With MACE-MPA-0 (machine-learned potential), we obtain for IrCo2 (space group P-3m1) (+2.4% biaxial strain in the (0001) plane) an energy relative to the unstrained cell of 23.69 meV/atom and a mean in-plane stress, positive in tension of 11.97 GPa. With r2SCAN+rVV10, we obtain for NbMoTe4 (space group P-3m1) (+2% biaxial strain in the (0001) plane) (remark: doubtful: two programs disagree under rev-vdW-DF2) an energy relative to the unstrained cell of 8.493 meV/atom. Calculations on Pb2CdSnS4 (space group P4mm, No. 99) (ε_biax = +1.5% in the (001) plane, all other strains zero) with WC yield an energy relative to the unstrained cell of 5.341 meV/atom and a mean in-plane stress, positive in tension of 2.296 GPa. With rVV10, we obtain for FeNb2S6 (space group Cm) (+1.6% uniaxial strain along [010], other dimensions held) an energy relative to the unstrained cell of 2.303 meV/atom and a uniaxial stress, positive in tension of 2.424 GPa.